DFT results

| Crystal | Case | Method | Remark | Result |
|---|---|---|---|---|
| clean Ru(0001) surface | reaction Hf(MeCp)2Me2 → C14H19Hf* + H* (by C-H scission; Hf(MeCp)2Me2 = dimethylbis(methylcyclopentadienyl)hafnium) at a full inhibitor layer of butanethiol (bound by BuSH → C4H9S* + ½ H2; 5.7 per nm²), surface cell area 1.57 nm² | optB88-vdW//r²SCAN+rVV10 | not checked against measurements; from a constrained structure, not a true saddle | transition-state energy (relative to the separated reactants) 5.33 eV; activation barrier (from the adsorbed state) 6.13 eV; shift of the transition-state energy by the inhibitor (inhibited less uninhibited surface, each at its best site) 7.00 eV |
| a-HfO₂ (6.7 OH/nm²) | reaction MoCl5 → MoCl4* + Cl* at a full inhibitor layer of acetylacetone (enol) (bound by Hacac + OH* → C5H7O2* + H2O; 3.3 per nm²), less one molecule per cell,, surface cell area 1.19 nm² | rev-vdW-DF2//r²SCAN+rVV10 | not checked against measurements; one patch of a glass that a learned potential made; the inhibitors move aside, over an unknown barrier; the top may be a constrained point on the way into the layer | transition-state energy (relative to the separated reactants) -0.26 eV; shift of the transition-state energy by the inhibitor (inhibited less uninhibited surface, each at its best site) 1.91 eV |